{"formula": "3C-silicon carbide", "xc": "RPBE", "energy relative to the P63mc (form 1) structure [meV/atom]": 0.31}